Computed values

Within PBEsol on HSE06 geometries, the (Y_Hf–W_Hf) defect complex in monoclinic HfO2 (space group P21/c, #14) (charge -1, spin 1, about C1 symmetry, nucleus: Hf with 7 O at 2.04 to 2.24 Å, 3.4 Å from the atom with the most spin) (remark: hardly checked against measurements for such a metal; the isotropic part lacks core polarization) is found to have an isotropic ¹⁷⁷Hf hyperfine coupling a of 9.87 MHz and an axial ¹⁷⁷Hf hyperfine coupling b (A∥ = a + 2b) of 0.29 MHz.